ordered Rb0.5Na0.5O3 [C2/m] by GGA-PBEsol (remark: without LO-TO splitting) → highest phonon wavenumber at q = 0 (without LO–TO splitting) 1335 1/cm
ordered AlAs0.4Sb0.6 [I-4m2], +2% biaxial strain in the (001) plane by GGA-PBEsol (remark: without LO-TO splitting) → highest phonon wavenumber at q = 0 (without LO–TO splitting) 341 1/cm
Sr5Sb2OTe [P4/mmm] by HSE (remark: without LO-TO splitting) → highest phonon wavenumber at q = 0 (without LO–TO splitting) 311 1/cm
MoPt2-type Pt2W, at 12 GPa by rev-vdW-DF2 (remark: without LO-TO splitting) → highest phonon wavenumber at q = 0 (without LO–TO splitting) 203 1/cm